ZrNa$_2$CaS$_4$ in Pc by DFT-PBEsol -> crystal density 3.040 g/cc, mean nearest-neighbour distance 2.598 Å, a 6.949 Å, lattice parameter b 7.658 Å, cell length c 6.569 Å, angle between the a and c axes of the conventional cell 107.3 °